First-principles data

r²SCAN predicts that rock-salt zirconium nitride (space group Fm-3m, #225) has a ρ0λ of 6.7 10⁻¹⁶ Ω m², a best-axis resistivity scaling figure of merit ρ0 × λ of 6.7 10⁻¹⁶ Ω m², a product of bulk resistivity and mean free path along the least favourable axis of 6.7 10⁻¹⁶ Ω m² and a current spin polarisation (positive for majority spin) of 0.00 %.
r²SCAN+rVV10 predicts that 1T-chromium diselenide has a ρ0λ of 16.1 10⁻¹⁶ Ω m², a best-axis resistivity scaling figure of merit ρ0 × λ of 13.8 10⁻¹⁶ Ω m², a product of bulk resistivity and mean free path along the least favourable axis of 24.4 10⁻¹⁶ Ω m² and a current spin polarisation (positive for majority spin) of 35 %.
r²SCAN predicts that hexagonal Zr3Ru3Ge2B (space group P-62m, #189) has a ρ0λ of 18.7 10⁻¹⁶ Ω m², a best-axis resistivity scaling figure of merit ρ0 × λ of 7.0 10⁻¹⁶ Ω m², a product of bulk resistivity and mean free path along the least favourable axis of 120.3 10⁻¹⁶ Ω m² and a current spin polarisation (positive for majority spin) of 0.00 %.
r²SCAN predicts that tetragonal tantalum niobium carbide TaNb4C4 (space group I4/m, #87) has a ρ0λ of 15.4 10⁻¹⁶ Ω m², a best-axis resistivity scaling figure of merit ρ0 × λ of 13.0 10⁻¹⁶ Ω m², a product of bulk resistivity and mean free path along the least favourable axis of 16.9 10⁻¹⁶ Ω m² and a current spin polarisation (positive for majority spin) of 0.00 %.
r²SCAN gives orthorhombic yttrium nickel germanide Y3Ni2Ge3 (space group Cmcm, #63) a ρ0λ of 30.1 10⁻¹⁶ Ω m², a best-axis resistivity scaling figure of merit ρ0 × λ of 21.9 10⁻¹⁶ Ω m², a product of bulk resistivity and mean free path along the least favourable axis of 44.4 10⁻¹⁶ Ω m² and a current spin polarisation (positive for majority spin) of 0.00 %.
r²SCAN gives MnFeGa (space group P63/mmc) a ρ0λ of 16.1 10⁻¹⁶ Ω m², a best-axis resistivity scaling figure of merit ρ0 × λ of 14.7 10⁻¹⁶ Ω m², a product of bulk resistivity and mean free path along the least favourable axis of 20.1 10⁻¹⁶ Ω m² and a current spin polarisation (positive for majority spin) of 96 %.
r²SCAN gives rhombohedral scandium niobium carbide ScNbC2 (space group R-3m, #166) a ρ0λ of 27.2 10⁻¹⁶ Ω m², a best-axis resistivity scaling figure of merit ρ0 × λ of 26.3 10⁻¹⁶ Ω m², a product of bulk resistivity and mean free path along the least favourable axis of 29.1 10⁻¹⁶ Ω m² and a current spin polarisation (positive for majority spin) of 0.00 %.
r²SCAN gives orthorhombic MnCoSi a ρ0λ of 29.8 10⁻¹⁶ Ω m², a best-axis resistivity scaling figure of merit ρ0 × λ of 26.8 10⁻¹⁶ Ω m², a product of bulk resistivity and mean free path along the least favourable axis of 36.2 10⁻¹⁶ Ω m² and a current spin polarisation (positive for majority spin) of 89 %.
r²SCAN predicts that trigonal calcium aluminum germanide CaAl2Ge2 (space group P-3m1, #164) has a ρ0λ of 225.7 10⁻¹⁶ Ω m², a best-axis resistivity scaling figure of merit ρ0 × λ of 178.2 10⁻¹⁶ Ω m², a product of bulk resistivity and mean free path along the least favourable axis of 483.1 10⁻¹⁶ Ω m² and a current spin polarisation (positive for majority spin) of 0.00 %.